Calculated properties

Calculations on triclinic (HCl)(Cl2) (P-1, no. 2) with r²SCAN+rVV10 yield a nearest neighbours (H–Cl) of 1.30 Å and a nearest neighbours (Cl–Cl) of 2.02 Å.
Calculations on trigonal TlScSnF6 (P3, no. 143) with r2SCAN yield a nearest neighbours (Sc–F) of 1.96 Å, a nearest neighbours (Sn–F) of 2.17 Å and a nearest neighbours (Tl–F) of 2.61 Å.
With r²SCAN+rVV10, we obtain for monoclinic Co5PdTe12 (C2/m, no. 12) a nearest neighbours (Co–Te) of 2.53 Å and a nearest neighbours (Pd–Te) of 2.67 Å.
With r2SCAN, we obtain for orthorhombic CoIr5 (Cmmm, no. 65) a nearest neighbours (Co–Ir) of 2.66 Å and a nearest neighbours (Ir–Ir) of 2.67 Å.
With r2SCAN, we obtain for trigonal KAgSeF6 (P312, no. 149) a nearest neighbours (Se–F) of 1.95 Å, a nearest neighbours (Ag–F) of 2.44 Å and a nearest neighbours (K–F) of 2.68 Å.
With r2SCAN, we obtain for tetragonal Zr3Ni4Bi2Sb2 (I-42m, no. 121) a nearest neighbours (Ni–Sb) of 2.59 Å, a nearest neighbours (Zr–Ni) of 2.59 Å and a nearest neighbours (Ni–Bi) of 2.71 Å.
With r2SCAN, we obtain for orthorhombic Y2Ga (Pnma, no. 62) a nearest neighbours (Y–Ga) of 2.93 Å.
Calculations on Ra2OsO4 (I4/mmm) with r2SCAN yield a nearest neighbours (Os–O) of 2.04 Å and a nearest neighbours (Ra–O) of 2.85 Å.
Calculations on monoclinic K3Dy2ErO6 (C2/m, no. 12) with r2SCAN yield a nearest neighbours (Er–O) of 2.28 Å, a nearest neighbours (Dy–O) of 2.30 Å and a nearest neighbours (K–O) of 2.77 Å.
Calculations on triclinic C26H34N2O4 (P-1, no. 2) with r²SCAN+rVV10 yield a nearest neighbours (C–H) of 1.08 Å, a nearest neighbours (C–O) of 1.25 Å, a nearest neighbours (C–C) of 1.36 Å and a nearest neighbours (C–N) of 1.39 Å.
Calculations on CaY3Ni8 (R3m) with r2SCAN yield a nearest neighbours (Ni–Ni) of 2.50 Å, a nearest neighbours (Y–Ni) of 2.91 Å and a nearest neighbours (Ca–Ni) of 2.95 Å.
Calculations on monoclinic PdAgSb4 (P21/c, no. 14) with r2SCAN yield a nearest neighbours (Pd–Sb) of 2.68 Å and a nearest neighbours (Ag–Sb) of 2.79 Å.
With r²SCAN+rVV10, we obtain for Bi (C2/m) a nearest neighbours (Bi–Bi) of 3.10 Å.
Calculations on tetragonal Ba2In4Ga3Ge (P-4m2, no. 115) with r2SCAN yield a nearest neighbours (In–Ga) of 2.71 Å, a nearest neighbours (In–Ge) of 2.81 Å and a nearest neighbours (Ba–Ga) of 3.64 Å.
With r²SCAN+U+rVV10, we obtain for monoclinic CsCoMnCl6 (C2, no. 5) a nearest neighbours (Mn–Cl) of 2.28 Å, a nearest neighbours (Co–Cl) of 2.38 Å and a nearest neighbours (Cs–Cl) of 3.41 Å.
With r²SCAN+rVV10, we obtain for Cs7Co4Se8 (C2/c) a nearest neighbours (Co–Se) of 2.32 Å and a nearest neighbours (Cs–Se) of 3.52 Å.
Calculations on tetragonal CaPd2In7 (I4/mmm, no. 139) with r2SCAN yield a nearest neighbours (Pd–In) of 2.74 Å, a nearest neighbours (In–In) of 3.11 Å and a nearest neighbours (Ca–In) of 3.26 Å.
Calculations on monoclinic BaTiO3 (C2/m, no. 12) with r2SCAN yield a nearest neighbours (Ti–O) of 1.78 Å and a nearest neighbours (Ba–O) of 2.64 Å.
With r2SCAN, we obtain for orthorhombic TiCu3Ga (Cmcm, no. 63) a nearest neighbours (Cu–Cu) of 2.47 Å, a nearest neighbours (Cu–Ga) of 2.57 Å and a nearest neighbours (Ti–Cu) of 2.57 Å.
With r2SCAN, we obtain for Zr6RuN (P-1) a nearest neighbours (Zr–N) of 2.20 Å and a nearest neighbours (Zr–Ru) of 2.60 Å.
With r2SCAN, we obtain for monoclinic Sc3Zr8 (C2/m, no. 12) a nearest neighbours (Zr–Zr) of 3.17 Å and a nearest neighbours (Sc–Zr) of 3.19 Å.
With r²SCAN+rVV10, we obtain for monoclinic ZnGaAlTe2Se2 (C2, no. 5) a nearest neighbours (Al–Se) of 2.42 Å, a nearest neighbours (Ga–Se) of 2.44 Å, a nearest neighbours (Zn–Se) of 2.49 Å and a nearest neighbours (Ga–Te) of 2.60 Å.
With r²SCAN+rVV10, we obtain for cubic He (Fm-3m, no. 225) a nearest neighbours (He–He) of 4.55 Å.
Calculations on orthorhombic La3Zn11 (Immm, no. 71) with r2SCAN yield a nearest neighbours (Zn–Zn) of 2.52 Å and a nearest neighbours (La–Zn) of 3.10 Å.